- Sc6MgRh5 in Immm: DFT (r2SCAN) mean Bader charge (Sc) 1.51 e, mean Bader charge (Mg) 1.35 e, mean Bader charge (Rh) -2.08 e
- Y2Al in Cmcm: DFT (r2SCAN) formation energy -0.29 eV per atom